DFT results

compound & space group & case & measured & method & remark & result \\
\hline
(012)-oriented Ge2MnPd3 surface & Pnma & - & - & r²SCAN & - & surface energy per unit area 1.23 J/m2 \\
YCu2Ga2 & P4/nmm & - & - & r²SCAN & - & energy cost of the most favourable interchange of two atoms of different species 0.43 eV \\
Mn5GeSi2 & Amm2 & interstitial N & - & r²SCAN & - & binding energy for single-N insertion 0.55 eV; V(host + one N atom) − V(host) -0.3 Å3; change in total magnetic moment of the cell on adding one N atom -1.05 μ_B \\
Ba16HfSn7O32 & C2/m & - & - & r2SCANh & - & V/N 16.3 Å³/atom \\
InAlN2 & Pna21 & interstitial C & - & the study of a defect in HSE06 (with r2SCAN's lattice and size correction) & - & depth of the defect donor level from the conduction band edge (HSE06 hybrid functional) 0.04 eV; HSE06 depth of the defect's deepest level from the nearer band edge 1.14 eV \\
Mn4Si4Zr3 & Immm & - & - & r²SCAN & - & energy cost of the most favourable interchange of two atoms of different species 2.35 eV \\
Hf7O32Zn16Zr & C2/m & - & - & r2SCANh & - & calculated density 6.77 g/cm³; energy relative to competing phases 68 meV atom⁻¹ \\
Hf3Si2 & P4/mbm & dilute Mo solute & - & r²SCAN & - & E_sol(Mo_Hf) -0.46 eV; ΔH_sol(Mo on Hf site) at saturation 0.17 eV; ΔV per Mo-for-Hf substitution -7.8 Å3; solute–vacancy binding energy of Mo substituting for Hf 0.14 eV \\
AcGaO3 & Pm-3m & neutral O vacancy & - & HSE06 & - & change in net magnetic moment per vacancy 0.00 μ_B \\
(110)-oriented AsMgPSi surface & Cc & - & - & r²SCAN & - & surface energy per unit area 0.99 J/m2 \\
scandium tungstate & Pbcn & - & - & r²SCAN & - & bulk elastic modulus 35 GPa \\
Ru4ZnP2 & P4/mmm & - & - & r²SCAN & - & total magnetic moment per atom 0.00 μ_B/atom \\
CMn6NZn2 & P4/mmm & - & - & r²SCAN & - & calculated density 6.45 g/cm³; energy relative to competing phases -7 meV atom⁻¹; cohesion energy 3.72 eV atom⁻¹; density of states at the Fermi level 0.36 per eV per atom \\
CrO8Re2 & P-3m1 & neutral point defect V_O, O-rich limit & - & r²SCAN & - & E_f 3.80 eV \\
Ca2Bi & I4/mmm & - & - & r²SCAN & - & calculated density 4.84 g/cm³; energy relative to competing phases -6 meV atom⁻¹; cohesion energy 3.09 eV atom⁻¹ \\
MnPO4 & Pnma & - & density 3.4 g/cm³ (purpurite) & r2SCAN+U & - & calculated density 3.60 g/cm³; energy relative to competing phases 16 meV atom⁻¹ \\
(10-10)-oriented wurtzite lithium chloride surface & - & atoms: as cut & - & r2SCAN+rVV10 & - & semilocal IP 7.11 eV; E_vac − E_CBM (semilocal DFT) 0.47 eV \\
(11-23)-oriented Mg2Ni3Si Laves phase surface & - & treated as non-magnetic & - & r²SCAN & - & surface energy per unit area 1.87 J/m2 \\
Au4Ba3Sb4 & C2/m & - & - & r2SCAN+rVV10 & - & calculated density 8.81 g/cm³; energy relative to competing phases 43 meV atom⁻¹; cohesion energy 3.85 eV atom⁻¹; density of states at the Fermi level 0.18 per eV per atom \\
hafnium monoboride & Cmcm & - & HfB (phase not stated): band gap 0 eV (a metal, no gap) & r²SCAN & - & calculated band-gap energy 0.00 eV \\
Bi8Ga16MoS31 & P1 & - & - & r2SCANh & - & formation enthalpy -0.64 eV atom⁻¹ \\
strontium dioxide & I4/mmm & - & - & r²SCAN & - & ε_STH − ε_VBM 2.30 eV; hole self-trapping energy 0.98 eV; O-centered hole polaron level depth 2.30 eV \\
InSbSe & Pbam & - & - & HSE06 & - & calculated minimum vertical gap between the valence and conduction bands 1.17 eV \\
Pd5GaP & P4/mmm & - & - & r²SCAN & - & G 68 GPa; Young's modulus of elasticity 180 GPa \\
BaO4Sn3 & P-62c & element: O & - & HSE06 & - & mean oxygen binding energy at interstitial sites 2.27 eV; volume increase of the O-filled structure relative to the unfilled host 8.7 %; energy above competing phases after full O insertion 94 meV atom⁻¹; calculated Eg after O filling 3.80 eV \\
BeCd3S4 & I-42m & - & - & DD-RSH-CAM with spin-orbit coupling & - & calculated band-gap energy 3.26 eV \\
Cu16Ge7IrMg8Te32 & C2 & - & - & r2SCAN+rVV10 & - & formation enthalpy -0.29 eV atom⁻¹ \\
AgIn2AsS2 & I-4m2 & - & - & r2SCAN+rVV10 & - & G 17 GPa; Young's modulus of elasticity 47 GPa \\
Ge3Ni2Sc & I4/mmm & - & - & r²SCAN & - & calculated density 6.80 g/cm³; energy relative to competing phases 31 meV atom⁻¹; cohesion energy 4.66 eV atom⁻¹; density of states at the Fermi level 0.48 per eV per atom \\
(001)-oriented NSc4Sn2 surface & I4/mmm & - & - & r²SCAN & on (001), C next to Sc, H to Sc and Sn & DFT-r2SCAN reaction barrier for CH4 dissociation from the adsorbed molecular precursor 1.73 eV; CH4 dissociation barrier starting from the gas-phase molecule at the r2SCAN level 1.548 eV; TS energy for CH4 bond scission calculated with the r2SCAN meta-GGA 1.55 eV \\
(001)-oriented As4Cd2Ge surface & Pnma & - & - & r²SCAN & - & surface energy per unit area 0.35 J/m2 \\
Pb2CdBr6 & P-31m & (10-12) surface & - & r2SCAN+rVV10 & perhaps lowered by a distortion & surface energy per unit area 0.19 J/m2 \\